Simulation summary

elpasolite Cs2KLuF6 by r2SCAN meta-GGA => E_f -3.6 eV atom⁻¹
K2NaFeH6 (potassium sodium iron hydride) [C2/c, monoclinic] by r2SCAN meta-GGA => E_f -0.2 eV atom⁻¹
CsRb2CrO4 (cesium rubidium chromium oxide) [I-42m, tetragonal] by r2SCAN+U => E_f -1.9 eV atom⁻¹
ordered Hf0.5Ti0.5Nb2 [P-1, triclinic] by r2SCAN meta-GGA => E_f 0.1 eV atom⁻¹
Cl9 K3 Sb2 [P-3m1, trigonal] by r2SCAN+rVV10 => E_f -1.6 eV atom⁻¹
VMn2Ga5 intermetallic [I4/mmm, tetragonal] by r2SCAN meta-GGA => E_f -0.2 eV atom⁻¹
Pt8Al2Ge (platinum aluminum germanide) [C2/m, monoclinic] by r2SCAN meta-GGA => E_f -0.6 eV atom⁻¹
MnV2S4 (manganese vanadium sulfide) [C2/m, monoclinic] by r2SCAN meta-GGA => E_f -1.2 eV atom⁻¹
Y3Ru intermetallic [Pnma, orthorhombic] by r2SCAN meta-GGA => E_f -0.3 eV atom⁻¹
PbCd2NpO6 (lead cadmium neptunium oxide) [R3, rhombohedral] by r2SCAN meta-GGA => E_f -2.0 eV atom⁻¹
RbMgPO4·6H2O [Pmn21, orthorhombic] by r2SCAN+rVV10 => E_f -1.6 eV atom⁻¹
Ce1 Li2 Sb1 Se4 [I-4m2, tetragonal] by r2SCAN meta-GGA => E_f -1.3 eV atom⁻¹
Cu5Sn4 intermetallic [P21/c, monoclinic] by r2SCAN meta-GGA => E_f 0.0 eV atom⁻¹
CsAgTe3 (cesium silver telluride) [C2/c, monoclinic] by r2SCAN+rVV10 => E_f -0.5 eV atom⁻¹
C9H12N4O [P21] by r2SCAN+rVV10 => E_f -0.1 eV atom⁻¹
V5MoAl2 intermetallic [P-4m2, tetragonal] by r2SCAN meta-GGA => E_f -0.2 eV atom⁻¹
ordered Ta1.5Nb0.5Mn [P4/mmm, tetragonal] by r2SCAN meta-GGA => E_f 0.0 eV atom⁻¹
I1 Se4 V1 [C2/c, monoclinic] by r2SCAN+rVV10 => E_f -0.4 eV atom⁻¹
Y2CuN (yttrium copper nitride) [Cmcm, orthorhombic] by r2SCAN meta-GGA => E_f -1.0 eV atom⁻¹
LaPd5Al2 intermetallic [Immm, orthorhombic] by r2SCAN meta-GGA => E_f -0.8 eV atom⁻¹
Cu3MnO6 (copper manganese oxide) [P21/c, monoclinic] by r2SCAN+U => E_f -0.9 eV atom⁻¹
TiIrZn2 intermetallic [Pmmn, orthorhombic] by r2SCAN meta-GGA => E_f -0.5 eV atom⁻¹
LiBaDyTe3 (lithium barium dysprosium telluride) [Cmcm, orthorhombic] by r2SCAN+rVV10 => E_f -1.7 eV atom⁻¹
Hf6CoRh5 intermetallic [Cmmm, orthorhombic] by r2SCAN meta-GGA => E_f -0.8 eV atom⁻¹
Ac2Cu2O5 (actinium copper oxide) [C2/m, monoclinic] by r2SCAN+U => E_f -2.4 eV atom⁻¹
Ca2RhAgC (calcium rhodium silver carbide) [P4/mmm, tetragonal] by r2SCAN meta-GGA => E_f -0.3 eV atom⁻¹
Ho5Ge3C [P63/mcm] by r2SCAN meta-GGA => E_f -0.9 eV atom⁻¹
antiferroelectric orthorhombic PbHfO3 by r2SCAN meta-GGA => E_f -2.8 eV atom⁻¹
Li2Tl2MgF6 (lithium thallium magnesium fluoride) [R-3m, rhombohedral] by r2SCAN meta-GGA => E_f -2.8 eV atom⁻¹
LiScPo2 [P-3m1] by r2SCAN+rVV10 => E_f -1.1 eV atom⁻¹
Ba3Pd4In4 intermetallic [I-43m, cubic] by r2SCAN meta-GGA => E_f -0.6 eV atom⁻¹
Ni5Si3 (nickel silicide) [C2/c, monoclinic] by r2SCAN meta-GGA => E_f -0.5 eV atom⁻¹